Calculated properties

r²SCAN+rVV10 run on CrF3(01-12) surface at its five-coordinated site, reaction Cr* + 3 F* + Sn(acac)2(g) → Cr vacancy + CrF2(acac)(g) + SnF(acac)(g) at a top Cr atom (originally bonded to 5 F), surface area of 1.27 nm² per cell (remark: this method missed its lab check on which materials etch; includes a rearrangement of the surface) finished: overall reaction energy per atom removed = 5.22 eV
PBEsol ΔSCF on r²SCAN+rVV10 geometries run on monoclinic HfO2(-111) hydroxylated to 2.3 bridged and 2.3 terminal OH groups/nm², O atom (in C2CoNO3; bonded to C; one of 2 alike) of the adsorbed product of the step Co(CO)3(NO) → Co(CO)2(NO)* + CO, surface coverage 0.76 nm⁻² (remark: its lab check passed, but had no case like this; the product may have lower forms; less sure, as electrons probably drifted into a level that the hole pulls down) finished: core-level O 1s binding energy (from the vacuum level of the adsorbate-free surface, calibrated to one measured line) = 538.23 eV, core-level O 1s binding-energy shift (relative to the substrate's own line) = 2.88 eV
DFT (PBEsol) run on otherwise H-covered Si(110), band of the umbrella of CH3 bonded to Si (one mode per cell) at the reacting site after the step SiH3CH3(g) → SiH2CH3* + H* (at two bonded surface atoms (bare Ge and bare Ge)), 1.3 nm² cell (remark: not checked against measurements; the product may have lower forms) finished: infrared intensity (per cell, field normal to the surface) = 4.2 km/mol
transition-state theory on PBEsol run on single molybdenum adatom on Al(111) whose surface layer is a quarter Sn (remark: not checked against measurements; a lower route may have been missed; the adatom is metastable, as it's lower once it enters or rearranges the surface; the adatom is partly embedded, or the surface buckles under it; the added element's arrangement is assumed; the prefactor is assumed, and may be tenfold off) finished: rate per path of exchange with a surface atom (25 °C) = 7.8e+06 s⁻¹, rate per path of exchange with a surface atom (100 °C) = 1.5e+08 s⁻¹, rate per path of exchange with a surface atom (250 °C) = 4.7e+09 s⁻¹, rate per path of exchange with a surface atom (400 °C) = 3.4e+10 s⁻¹
LAK on r²SCAN geometries run on amorphous Ga-Zn oxide (Ga:Zn = 5:1), O atom (bonded to 2 Ga and 1 Zn; 3.25 Å from the defect) at interstitial H (charge +1; as a hydroxyl; nearest metals Ga at 2.5 Å, Ga at 2.6 Å, Ga at 3.1 Å, Ga at 3.4 Å and Ga at 3.5 Å) (remark: such values missed their lab check; a learned potential made the glass; the sign means little, as η is near 1) finished: quadrupole coupling C_Q of ¹⁷O = -4.68 MHz
r²SCAN+rVV10 run on GaN(0001) with a mixed termination of 75% Ga–NH2 and 25% Ga–NH3, etch step *Ga + *NH2 + HF(g) + HF(g) → *Ga-F + HF(g) + NH3(g) (HF turning NH2 into NH3, with a second HF as the proton's relay), surface area of 1.05 nm² per cell (remark: not checked against measurements; a barrierless path may exist; a higher saddle may lie on the way; the polar slab has an unscreened field; the saddle covers only a later part of the step) finished: activation barrier (from the start of the path) = 1.35 eV, transition-state energy (relative to the separated reactants) = -0.47 eV
DFT (r2SCAN) run on CdTe, Ag_Cd–P_Te pair, charge -1, C3v symmetry, local vibrational mode: the 2nd highest of 2 (remark: a nearby empty level may soften the modes too much) finished: harmonic wavenumber = 236 cm-1, harmonic wavenumber (64-site cell, one k-point) = 244 cm-1
PBEsol on r²SCAN geometries run on ZrSi2 (Cmcm, #63), point defect Cd_Si, most favorable crystallographically distinct site (remark: not checked against measurements) finished: solution energy (against bulk Cd and bulk Si) = 0.85 eV
r²SCAN+rVV10 run on bare, siloxane-bridged (0001) surface of α-quartz SiO2, reaction H2 → H* + H* (dissociative adsorption), in-plane supercell area of 1.44 nm² (remark: another bond may react more easily; may be largely strain) finished: change in the cell's outward dipole (with the products adsorbed, from the surface before the step) = 0.08 e Å
RPBE on rescaled r²SCAN geometries run on AuAl2 (Fm-3m), free-standing 0.85 nm thick (110) film, 4 atomic layers, 300 K, current along [1-10] (remark: not checked against measurements) finished: ballistic conductance per width = 7.78 G₀/nm, ballistic conductance per cross-sectional area = 0.699 ×10¹⁵ S/m², ratio to the bulk's ballistic conductance per area = 1.00, ratio to the bulk's conductivity (at the same constant relaxation time) = 0.694
G0W0@ωB97X-D3(BJ)//ωB97X-D3(BJ) run on gaseous Rh(CO)(NO), name: carbonyl(nitrosyl)rhodium (remark: not checked against measurements) finished: binding energy of occupied level 1 (counted from the highest, with levels of like energy grouped) = 8.5 eV, binding energy of occupied level 2 (counted from the highest, with levels of like energy grouped) = 8.8 eV, binding energy of occupied level 3 (counted from the highest, with levels of like energy grouped) = 9.2 eV, binding energy of occupied level 4 (counted from the highest, with levels of like energy grouped) = 9.9 eV, binding energy of occupied level 5 (counted from the highest, with levels of like energy grouped) = 15.7 eV, binding energy of occupied level 6 (counted from the highest, with levels of like energy grouped) = 16.6 eV
DFT (r2SCAN) run on amorphous In-Ga oxide (In:Ga = 1:5), O atom (bonded to 3 Ga at 1.87 to 1.89 Å), defect-free, quenched sample 3 (remark: such values missed their lab check; a learned potential made the glass) finished: quadrupole coupling C_Q of ¹⁷O = 6.13 MHz, field-gradient asymmetry η = 0.27
transition-state theory with Eckart tunneling on CCSD(T)//ωB97X-D3(BJ) run on reaction of Pt(CH3)I(CO)2 with HI to form PtI2(CO)2 and CH4 in the gas phase (remark: the same calculation in ωB97M-V missed its lab check on rates; its basis overbinds saddles with such heavy atoms, so the barrier is probably too low) finished: log10 of the rate constant in cm³ molecule⁻¹ s⁻¹ (100 °C, high-pressure limit) = -25.8, log10 of the rate constant in cm³ molecule⁻¹ s⁻¹ (200 °C, high-pressure limit) = -23.3, log10 of the rate constant in cm³ molecule⁻¹ s⁻¹ (300 °C, high-pressure limit) = -21.6, log10 of the rate constant in cm³ molecule⁻¹ s⁻¹ (400 °C, high-pressure limit) = -20.4
r²SCAN+rVV10//rev-vdW-DF2 run on sublimation 1/2 Al2(CH2SiMe3)4(OSiMe3)2(s) → AlC11H31OSi3(g) (CH2SiMe3 has SMILES C[Si](C)(C)[CH2-]), molecular crystal, P-1 symmetry, primitive-cell Z = 2, hypothetical structure with the In analogue as template (remark: the same calculation in rev-vdW-DF2 missed its lab check on differences between like compounds) finished: static sublimation energy (no vibrations) = 188.8 kJ/mol, sublimation enthalpy at 298 K (estimated as the static energy minus 2RT) = 183.8 kJ/mol
DFT (r2SCAN) run on N vacancy near the SiO2/polar-Al0.25Ga0.75N interfaces, 5.9 Å inside Al0.25Ga0.75N from its N-polar (000-1) interface with SiO2 (interface 2), bonded to 2 Al and 2 Ga (remark: one site in one model; the same calculation in HSE06 missed its lab check) finished: transition level above valence band of Al0.25Ga0.75N (+1/0) = 2.62 eV
PBE0-D3(BJ)//ωB97X-D3(BJ) run on reactant complex (RC) for the insertion reaction TaF5 + SiHCl → Ta(SiHClF)F4 in the gas phase, 2S+1 = 1 (remark: not checked against measurements) finished: enthalpy at 298 K relative to the separated reactants = -79.3 kJ/mol
HSE06 ΔSCF on r²SCAN geometries run on cubic BAs (F-43m, #216), Be_B–H_i pair, charge 0, atom: As with 3 B at 2.05 to 2.06 Å and 1 Be at 2.10 Å, 2.1 Å from the defect (remark: such values missed their lab check; one k-point can split like atoms by about 0.3 eV) finished: core-level As 3d binding-energy shift (relative to the perfect crystal) = -0.50 eV
r²SCAN on HSE06 geometries run on anatase TiO2 (I41/amd, #141), F_O–Y_Ti pair, charge +1, spin 1/2, about C2v symmetry, nucleus: F with 2 Ti at 2.16 to 2.18 Å and 1 Y at 2.22 Å, part of the defect, 4.55 Å from the atom with the most spin (remark: a lower, rearranged state exists; in a test radical the isotropic part was over 25% off the all-electron value) finished: isotropic ¹⁹F hyperfine coupling a = -4.26 MHz, axial ¹⁹F hyperfine coupling b (A∥ = a + 2b) = -0.19 MHz
ωB97X-D3(BJ) run on transition state of the gas-phase ligand exchange Si(CH3)3(N(CH3)2) + GeH4 → SiH(CH3)2(N(CH3)2) + GeH3CH3, reaction path with 2S+1 = 1 finished: Si-C distance (breaking bond) = 2.41 Å, Si-C Mayer bond order (breaking bond) = 0.41, Ge-H distance (breaking bond) = 1.68 Å, Ge-H Mayer bond order (breaking bond) = 0.44, Si-H distance (forming bond) = 1.64 Å, Si-H Mayer bond order (forming bond) = 0.46
hybrid DFT (HSE06) run on 4H-SiC (P63mc), As on Si's site next to Be on Si's site, in its lowest form at each charge (remark: not checked against measurements) finished: change in formation energy at a hydrostatic volume change of -1.5% (charge -1, Fermi level at the valence band top) = 16 meV, change in formation energy at a hydrostatic volume change of +1.5% (charge -1, Fermi level at the valence band top) = -20 meV, change in formation energy at -2% biaxial strain in the (001) plane (charge -1, Fermi level at the valence band top) = -57 meV, change in formation energy at +2% biaxial strain in the (001) plane (charge -1, Fermi level at the valence band top) = -157 meV, change in formation energy at -1% strain under uniaxial stress along [100] in the most favourable orientation (charge -1, Fermi level at the valence band top) = -61 meV, change in formation energy at +1% strain under uniaxial stress along [100] in the most favourable orientation (charge -1, Fermi level at the valence band top) = -47 meV
HSE06 on r²SCAN geometries run on amorphous mixed oxide of indium, gallium and zinc in the atomic proportions 10:1:1, In atom (bonded to 5 O at 2.03 to 2.22 Å), no defects, quench #6 (remark: such values missed their lab check, which had only other elements; a learned potential made the glass) finished: quadrupole coupling C_Q of ¹¹⁵In = 207 MHz
r²SCAN+rVV10 run on hexafluoroacetylacetone (enol) adsorbed on amorphous Al2O3 with 7.2 F per nm², undissociated, 0.90 molecules/nm² (remark: one small patch, and a learned potential made the glass; the surface is metastable, as it has a lower form) finished: shortest bond from adsorbate O to surface Al = 1.86 Å, shortest hydrogen bond (O-H···O, from the adsorbate's H to the acceptor) = 1.66 Å, largest change in C-C bond length on adsorption = -0.041 Å, largest change in C-O bond length on adsorption = 0.030 Å, largest change in C-F bond length on adsorption = 0.015 Å
r²SCAN ΔSCF run on amorphous form of Ga2O3, Ga atom (neighbours O at 1.82, 1.85 and 1.87 Å; H at 1.54 Å; nearest metal Ga at 3.08 Å; 1.54 Å from the defect) at an O vacancy holding one H (charge +1; as H on metal; the missing O was bonded to 3 Ga; nearest metals Ga at 1.8 Å, Ga at 2.1 Å, Ga at 2.4 Å, Ga at 3.2 Å and Ga at 3.5 Å) (remark: not checked against measurements; a learned potential made the glass; without the cell's charged background, about 0.2 eV higher per unit of positive charge) finished: core-level Ga 2p binding-energy shift (relative to its element's mean in the defect-free film) = 0.02 eV
spin-polarized r²SCAN+rVV10 on geometries relaxed without spin run on orthorhombic (Pca2_1) Hf0.5Zr0.5O2(001) ferroelectric capacitor with Ti-terminated TiN(111) electrodes at zero bias, 8 cation planes thick, ordered alloy, rock-salt TiN strained to fit the film, abrupt single-domain model, polarization counted from cubic fluorite, with Nb in place of the metal of the electrode's first plane at its top interface, at the top electrode (remark: the same calculation in r2SCAN+rVV10 missed its lab check; includes any change in the interface's bonding) finished: change in the electron barrier on polarization switching (pointing away from the electrode minus toward it) = -0.84 eV
LAK ΔSCF on r²SCAN geometries run on amorphous mixed oxide of indium, gallium and zinc in the atomic proportions 2:1:2, O atom (of those within 4 Å) whose 1s level changes most at an O vacancy holding one H (charge -1; with two electrons trapped on metals) (remark: not checked against measurements; a learned potential made the glass; most sites may ionize in a larger cell; some sites aren't minima in HSE06; some sites include a lasting rearrangement of the glass; most sites are probably less stable than at charge +1) finished: scatter (1σ) of the core-level O 1s binding-energy shift (over 25 sites) = 0.57 eV
RPBE//rev-vdW-DF2 run on the reaction CoI* → Co* + I* on Co/Si-terminated CoSi2(110) (remark: this method puts whole depositions too far uphill) finished: reaction energy (each species adsorbed separately) = -0.20 eV
DFT (r2SCAN) run on V2N (P-31m, #162), vacancy-mediated Ir diffusion, on the V sublattice, in a pair with one V vacancy finished: Bader charge of Ir (in the lowest state) = -0.48 e, magnetic moment of Ir (in the lowest state) = 0 μB, relaxation volume (in the lowest state) = -0.8 Å³, shortest Ir-N distance (in the lowest state) = 2.05 Å
hybrid DFT (HSE06) run on Ca-W co-doped m-ZrO2 (P21/c), 3.12 cat% Ca and 3.12 cat% W, σ = 0, single SQS configuration, Zr30CaWO64 (remark: not checked against measurements) finished: calculated band gap (counting any defect levels) = 3.90 eV
PBEsol (partly with r²SCAN force constants) + T-matrix and Boltzmann transport run on ZnInGaO4 (R3m, #160), vanadium replacing Zn, ordered approximant, net defect charge +3 e, 1×10²⁶ defects/m³, e-ph scattering omitted (remark: the same calculation in r2SCAN missed its lab check on dopants that give free carriers; the real, disordered material conducts heat much less well) finished: mean phonon-defect scattering rate from the mass change alone (1.5 THz) = 0.029 ns⁻¹
DFT (r2SCAN) run on TiN (Fm-3m), P trapped at a vacancy of N, P next to 6 Ti, including the vacancy's formation, P taken from P2 gas, removed N referred to the pure element (remark: not checked against measurements) finished: solution energy (without zero-point energy) = 3.52 eV, solution energy (with zero-point energy) = 3.58 eV
optB86b-vdW on r²SCAN geometries run on Ti5Si3 (P63/mcm), dissolved Ir, rich limits set by the pure elements or spontaneous vacancies, ignoring other compounds (remark: not checked against measurements; this route is in doubt) finished: equilibrium activation energy of diffusion as an interstitial, from its most stable site (Ti-rich) = 2.12 eV, equilibrium activation energy of diffusion as an interstitial, from its most stable site (Si-rich) = 2.04 eV
optB88-vdW//rev-vdW-DF2 run on the reaction O2* → 2 O* on Ru(10-15) precovered with 1.2 dmpd per nm², 1.69 nm² cell, dmpd: 2,4-dimethylpentadienyl (remark: the same calculation in rev-vdW-DF2 missed its lab check on clean surfaces' barriers; the clean surface's value is doubtful; the clean surface's cell may differ in width) finished: energy of the transition state less that on the clean surface, both relative to the gas = -0.15 eV